- Au$_2$PdPt (P2/m): PET-MAD-S 1.6 (machine-learned potential) cell volume per atom 16.3 Å3/atom